formula, symmetry, functional, result
Sc3SiN, Cmcm, r²SCAN, "spin polarisation of the current, negative for the minority spin 20 %; lowest plasma frequency of any direction 1.84 eV; highest plasma frequency of any direction 5.19 eV; resistivity times mean free path 17.6 10⁻¹⁶ Ω m²; resistivity times mean free path, along the best axis 8.7 10⁻¹⁶ Ω m²; resistivity times mean free path, along the worst axis 37.9 10⁻¹⁶ Ω m²"
ZrLiSe2, P-3m1, r2SCAN+rVV10, "spin polarisation of the current, negative for the minority spin 0.00 %; root-mean-square Fermi velocity 5.67 10⁵ m/s; lowest plasma frequency of any direction 1.80 eV; resistivity times mean free path 17.4 10⁻¹⁶ Ω m²; resistivity times mean free path, along the best axis 12.5 10⁻¹⁶ Ω m²; resistivity times mean free path, along the worst axis 81.1 10⁻¹⁶ Ω m²"
Na3Ba2Si2, C2/m, r²SCAN, "spin polarisation of the current, negative for the minority spin -4 %; lowest plasma frequency of any direction 1.51 eV; highest plasma frequency of any direction 2.61 eV; resistivity times mean free path 42.1 10⁻¹⁶ Ω m²; resistivity times mean free path, along the best axis 27.3 10⁻¹⁶ Ω m²; resistivity times mean free path, along the worst axis 74.7 10⁻¹⁶ Ω m²"
Ga2InAu2, P6_3/mmc, r²SCAN, "spin polarisation of the current, negative for the minority spin 0.00 %; lowest plasma frequency of any direction 4.52 eV; highest plasma frequency of any direction 7.20 eV; resistivity times mean free path 12.6 10⁻¹⁶ Ω m²; resistivity times mean free path, along the best axis 10.2 10⁻¹⁶ Ω m²; resistivity times mean free path, along the worst axis 23.8 10⁻¹⁶ Ω m²"
Y4Si3Se, I4/mmm, r²SCAN, "spin polarisation of the current, negative for the minority spin 0.00 %; lowest plasma frequency of any direction 3.47 eV; highest plasma frequency of any direction 3.92 eV; resistivity times mean free path 17.1 10⁻¹⁶ Ω m²; resistivity times mean free path, along the best axis 16.3 10⁻¹⁶ Ω m²; resistivity times mean free path, along the worst axis 19.0 10⁻¹⁶ Ω m²"
Sc3Ge, P42/n, r²SCAN, "spin polarisation of the current, negative for the minority spin -13 %; lowest plasma frequency of any direction 1.01 eV; highest plasma frequency of any direction 1.73 eV; resistivity times mean free path 41.0 10⁻¹⁶ Ω m²; resistivity times mean free path, along the best axis 24.6 10⁻¹⁶ Ω m²; resistivity times mean free path, along the worst axis 61.4 10⁻¹⁶ Ω m²"
m-tantalum trisulfide, -, r2SCAN+rVV10, "spin polarisation of the current, negative for the minority spin 0.00 %; root-mean-square Fermi velocity 5.63 10⁵ m/s; lowest plasma frequency of any direction 0.23 eV; resistivity times mean free path 64.0 10⁻¹⁶ Ω m²; resistivity times mean free path, along the best axis 22.0 10⁻¹⁶ Ω m²; plasma frequency along a 0.58 eV"
eta2-AlCu, -, r²SCAN, "spin polarisation of the current, negative for the minority spin 0.00 %; lowest plasma frequency of any direction 5.78 eV; highest plasma frequency of any direction 7.15 eV; resistivity times mean free path 12.4 10⁻¹⁶ Ω m²; resistivity times mean free path, along the best axis 11.0 10⁻¹⁶ Ω m²; resistivity times mean free path, along the worst axis 16.2 10⁻¹⁶ Ω m²"
Pd2Te3, R-3m, r2SCAN+rVV10, "spin polarisation of the current, negative for the minority spin 0.00 %; root-mean-square Fermi velocity 7.10 10⁵ m/s; lowest plasma frequency of any direction 3.29 eV; resistivity times mean free path 18.6 10⁻¹⁶ Ω m²; resistivity times mean free path, along the best axis 15.3 10⁻¹⁶ Ω m²; resistivity times mean free path, along the worst axis 32.7 10⁻¹⁶ Ω m²"
La2Ni2In, P4/mbm, r²SCAN, "spin polarisation of the current, negative for the minority spin 0.00 %; lowest plasma frequency of any direction 3.38 eV; highest plasma frequency of any direction 4.08 eV; resistivity times mean free path 16.0 10⁻¹⁶ Ω m²; resistivity times mean free path, along the best axis 13.3 10⁻¹⁶ Ω m²; resistivity times mean free path, along the worst axis 17.7 10⁻¹⁶ Ω m²"
InZr3H2, P4/mmm, r²SCAN, "spin polarisation of the current, negative for the minority spin 0.00 %; lowest plasma frequency of any direction 2.98 eV; highest plasma frequency of any direction 3.89 eV; resistivity times mean free path 17.1 10⁻¹⁶ Ω m²; resistivity times mean free path, along the best axis 15.0 10⁻¹⁶ Ω m²; resistivity times mean free path, along the worst axis 23.7 10⁻¹⁶ Ω m²"
Ti3TlS6, P-3m1, r²SCAN, "spin polarisation of the current, negative for the minority spin 0.00 %; lowest plasma frequency of any direction 0.41 eV; highest plasma frequency of any direction 2.84 eV; resistivity times mean free path 35.2 10⁻¹⁶ Ω m²; resistivity times mean free path, along the best axis 23.9 10⁻¹⁶ Ω m²; resistivity times mean free path, along the worst axis 699.5 10⁻¹⁶ Ω m²"
Bi2Te3-type indium(III) telluride, -, r2SCAN+rVV10, "spin polarisation of the current, negative for the minority spin 0.00 %; root-mean-square Fermi velocity 5.60 10⁵ m/s; lowest plasma frequency of any direction 2.07 eV; resistivity times mean free path 52.2 10⁻¹⁶ Ω m²; resistivity times mean free path, along the best axis 32.8 10⁻¹⁶ Ω m²; resistivity times mean free path, along the worst axis 74.4 10⁻¹⁶ Ω m²"
Sr4NaGe3, I4/mcm, r²SCAN, "spin polarisation of the current, negative for the minority spin 0.00 %; lowest plasma frequency of any direction 0.99 eV; highest plasma frequency of any direction 1.87 eV; resistivity times mean free path 46.7 10⁻¹⁶ Ω m²; resistivity times mean free path, along the best axis 39.4 10⁻¹⁶ Ω m²; resistivity times mean free path, along the worst axis 73.9 10⁻¹⁶ Ω m²"
Nb2ZrC3, Immm, r²SCAN, "spin polarisation of the current, negative for the minority spin 0.00 %; lowest plasma frequency of any direction 5.53 eV; highest plasma frequency of any direction 6.51 eV; resistivity times mean free path 10.1 10⁻¹⁶ Ω m²; resistivity times mean free path, along the best axis 8.9 10⁻¹⁶ Ω m²; resistivity times mean free path, along the worst axis 12.3 10⁻¹⁶ Ω m²"
NdW6Te8, R-3, r2SCAN+rVV10, "spin polarisation of the current, negative for the minority spin 0.00 %; root-mean-square Fermi velocity 1.66 10⁵ m/s; lowest plasma frequency of any direction 1.04 eV; resistivity times mean free path 49.5 10⁻¹⁶ Ω m²; resistivity times mean free path, along the best axis 27.7 10⁻¹⁶ Ω m²; resistivity times mean free path, along the worst axis 81.3 10⁻¹⁶ Ω m²"